Si(100)-(2×1):H with one H on each dimer atom, etch step H(g) → H (on its neighbour Si), with the surface's Si-Si parted (the first reaction of H• near the Si-Si back bond of (*Si)2(*SiH)SiH), cell area 1.18 nm² | r2SCAN+rVV10 | ZPVE correction to ΔE_rxn (product relative to separated reactants) 0.18 eV